{"formula": "methylated amorphous SiO2 with 2.8 Si-CH3/nm² and 1.4 OH/nm² (model of SiOCH)", "case": "reaction O-H* + SiH(NMe2)3 → O-Si(NMe2)3* + H2 (SiH(NMe2)3 = tris(dimethylamino)silane), A = 1.45 nm², P = 10 Pa", "xc": "transition-state theory on HSE06-D3(BJ)//r2SCAN+rVV10", "remark": "r2SCAN+rVV10 missed its lab check on sticking probabilities; one patch of a glass that a learned potential made; the slab may have a lower form; with estimated vibrations", "log10 of the rate constant from the adsorbed state in s⁻¹ at 250 °C": -6.2}